- GePd3Si2TiZr2 [Imm2]: HSE06 (remark: doubtful: it includes the strain energy of another functional's geometry) enthalpy of mixing ΔH_mix from the Imm2 end members Ti3Pd3GeSi2 and Zr3Pd3GeSi2 9.585 meV atom⁻¹